DFT results

1. monolayer-F-covered 4H-SiC(0001̄), one F per top-layer C atom, etch step F(g) → F (on its neighbour Si), with the surface's C-Si parted (the first reaction of F• near the C-Si back bond of (*Si)3CF), lateral cell area of 0.98 nm²: r2SCAN+rVV10 (remark: on the hexagonally stacked one of this polytype's two terraces) Si-F distance of the newly formed bond in the product 1.59 Å